DFT results

Crystal; Space group; System; Method; Remark; Result
MoZrTi2Te8; P2/m; sheet, 1-layer-thick film; r2SCAN+rVV10; not the ground state; "density of states within about 0.2 eV of the Fermi level 0.317 states/eV per atom; largest spin moment on one atom 1.909 μB"
Ba8Sb5Te; I-4; neutral antisite Te on the Sb sublattice (Te_Sb) (site 1 of 2), 28-atom supercell, referenced to the pure elements; optB88-vdW; doubtful: it includes the strain energy of another functional's geometry; formation energy -1.8 eV
NiVSi; P3m1; Ga-on-Si substitution (Ga_Si) (next to 4 Ni and 6 V), substitution level 1/12; PBEsol; -; "lattice constant a 3.793 Å; lattice constant c 9.672 Å; mean distance from the doped site to its 10 nearest neighbours 2.581 Å; change in volume per atom 0.412 %"
Ga5NAs4 (100) surface; Imm2; film thickness 7.7 Å; HISS; doubtful: this k-mesh is coarse for a metal; ionization energy 6.0 eV
Cd5ZnS2Se4; P31m; -; r2SCAN; -; volume 27 Å³ per atom
NiPd2VGe2 (001) surface; P21/m; film thickness 7.2 Å; PBEsol; -; "mean distance to the nearest neighbour 2.430 Å; distance between the film's outermost nuclei 6.614 Å; shortest distance between two atoms 2.345 Å"
V4C2PS; P-6m2; N substituting for C, 1 in 8; optB88-vdW; doubtful: it includes the strain energy of another functional's geometry; substitution energy -1.0 eV
InGa7P5As3; Pm; C substituting for P (site 1 of 5), 1 in 10; LDA; -; "calculated widest gap near the Fermi level 0.531 eV; calculated gap between filled and empty levels 0.000 eV"